Formula  Case  Functional  Remark  Bader charge of the Hf atom [e]  Total Bader charge of the ligands [e]  Outward displacement of the Hf atom [Å]  Length of the Hf atom's shortest bond to the surface [Å]  Number of the Hf atom's remaining bonds to the surface
Cl-covered monoclinic HfO$_{2}$($\bar{1}$11), 9.2 Cl atoms/nm²  top Hf atom (originally bonded to 4 O and 3 Cl) carrying 3 HCOO (the surface has 3 Cl fewer), 1.31 nm^2 surface supercell  r2SCAN+rVV10  includes the strain of a crowded layer  2.68  -2.14  2.53  2.05  3